At the HSE06 on r2SCAN geometries level, an O atom (neighbours In at 2.03 Å (which has 4 O), In at 2.08 Å (6 O), In at 2.09 Å (5 O); 2.72 Å from the defect) at an O vacancy holding one H (charge +1; as H on metal; the missing O was bonded to 4 In; nearest metals In at 2.0 Å, In at 2.1 Å, In at 2.4 Å, In at 2.4 Å and In at 3.7 Å) in amorphous In2O3 (remark: such values missed their lab check; a learned potential made the glass) shows a ¹⁷O quadrupolar coupling constant C_Q of 5.15 MHz and a η_Q of 0.57.

According to HSE06, Pt2CaGe2 (P4/nmm, no. 129) (remark: not checked against measurements; the lattice has imaginary phonons at 295 K in one or more functionals) has a Sharvin conductance per unit area through the (001) plane of 0.215 ×10¹⁵ S/m², a Sharvin conductance per unit area through the (100) plane of 0.664 ×10¹⁵ S/m², a Sharvin conductance per unit area through the (110) plane of 0.664 ×10¹⁵ S/m², a Sharvin conductance per unit area through the (101) plane of 0.629 ×10¹⁵ S/m², a Sharvin conductance per unit area through the (111) plane of 0.645 ×10¹⁵ S/m² and an average Sharvin conductance per unit area over all plane orientations of 0.554 ×10¹⁵ S/m².

According to transition-state theory on r2SCAN+rVV10, the reaction O-H* + Hf(NMe2)4 → O-Hf(NMe2)3* + HNMe2 (Hf(NMe2)4 = tetrakis(dimethylamido)hafnium) on methylated amorphous SiO2 (a model of SiOCH), with 2.8 Si-CH3 and 1.4 OH per nm² (1.45 nm² cell, gas at 10 Pa) (remark: this method missed its lab check on sticking probabilities; an upper limit; no saddle was found; one patch of a glass that a learned potential made; the slab may have a lower form) has a log10 of the net turnover frequency in s⁻¹ at 150 °C, neglecting competing reactions of 4.1, a log10 of the net turnover frequency in s⁻¹ at 250 °C, neglecting competing reactions of 4.1, a log10 of the net turnover frequency in s⁻¹ at 350 °C, neglecting competing reactions of 4.0 and a log10 of the net turnover frequency in s⁻¹ at 450 °C, neglecting competing reactions of 4.0.

According to r2SCAN on r2SCAN+rVV10 geometries, an isolated slab with 8 metal-atom layers built from bulk ferroelectric Pca21 HfO2 in the (110) orientation (polar axis ∥ c, double-sided HCl adsorption at 3 per 36 Å² per face) (remark: not checked against measurements; some molecules are loosely bound and turn easily; sensitive to the arrangement of H) has an absolute value of the vacuum-level discontinuity across the film of 0.18 eV.

According to ωB97M-V//ωB97X-D3(BJ), gaseous NHtBu (name: tert-butylaminyl radical) has an energy of the optimised anion relative to the vertically formed anion of -0.10 eV.

According to PBEsol, tetragonal (P42/nmc) ZrO2 co-doped with 3.12 at.% Ga and 3.12 at.% Ta (cation basis) (zero pressure, one Zr30GaTaO64 SQS) (remark: the same calculation in r2SCAN+rVV10 missed its lab check) has a relative energy (polar Pca2_1 phase = 0) of 12.8 meV per formula unit.

At the r2SCAN+rVV10 with HSE06 band edges level, Na on In's site in zinc-blende InP (F-43m) (remark: a further charge may be stable) shows a maximum stable charge state of 0.00 e and a lowest stable defect charge state of -2 e.

At the r2SCAN+rVV10 level, monoclinic HfO2, space group P21/c, doped with magnesium (3.12% of cation sites) and containing 1.56% compensating oxygen vacancies (0% biaxial strain relative to the polar phase's (001) plane, lowest-energy orientation for this phase, one Hf31MgO63 SQS cell) shows a density ρ of 10.029 g/cm3 and an effective polar optical phonon frequency of 347 cm^-1.